Simulation summary

crystal	system	theory	remark	result
hydroxylated α-cristobalite SiO2(101) (single silanols, 4.9 OH/nm²)	C atom (in C2H6InO3; bonded to 3 H and In) of the adsorbed product of the step O-InMe2* + O3 → O-InMe(OOOMe)* (earlier: InMe3 binds at O-H and loses Me as CH4), at a coverage of 0.61/nm²	HSE06 ΔSCF on r2SCAN+rVV10 geometries	not checked against measurements; the product may have lower forms	EB(C 1s) − EB(C 1s, C bonded to 3 H and In in gas-phase InMe3) 0.58 eV
hydroxylated (-111) surface of monoclinic HfO2 with 2.3 terminal and 2.3 bridging OH groups per nm²	C atom (in C2F3O2; bonded to 2 O and C) of reacted CF3COOH (split into C2F3O2 (on Hf) and H (on O)), at a coverage of 0.76/nm²	r2SCAN ΔSCF on r2SCAN+rVV10 geometries	not checked against measurements; other products may be lower; less sure, as electrons probably drifted into a level that the hole pulls down	C 1s BE shift (reference: C attached to C and 2 O in CF3COOH vapor) -2.10 eV; ΔBE_final-state(C 1s) vs. C bonded to 2 O and C in CF3COOH(g) -2.01 eV